Calculated properties

PBEsol predicts that the band of the Si-O stretch of OH bonded to Ga and Si (mixed with the motion of the slab's own bonds; one mode per cell) at the reacting site after the step O-H* + GaMe3 → O-GaMe2* + CH4 on SiO2(101) (α-cristobalite, 4.9 single silanols/nm²) (cell area 1.6 nm²) (remark: the product may have lower forms) has an average interatomic distance in the bonds that stretch of 1.670 Å.
r2SCAN+rVV10 predicts that the band of the Si-H stretch of SiH bonded to Ge and two Si (one mode per cell) at the reacting site before the step H* + Cl* → HCl(g) (at the two atoms of one dimer (Si-H and Ge-Cl)) on otherwise unpassivated Si(001)-2×1 surface (cell area 2.4 nm²) has an average interatomic distance in the bonds that stretch of 1.488 Å and a longitudinal interatomic force constant (Cartesian IFC) of the bond of 16.6 eV/Å².